Within r²SCAN, tetragonal C3NbVW in #107 (uniaxial strain ∥ [100]: +0.5%) is found to have a c of 13.05 Å, a calculated density of 9.749 g/cm³, a ⟨d_NN⟩ of 2.099 Å, a shortest Nb–neighbor distance in the first coordination shell of 2.102 Å, a longest Nb–X distance (X = first-shell neighbor) of 2.309 Å and a ⟨ε_⊥⟩ of -0.136 %.
rhombohedral HSe2Y in #160 was studied in r²SCAN (remark: doubtful), where its c equals 22.68 Å.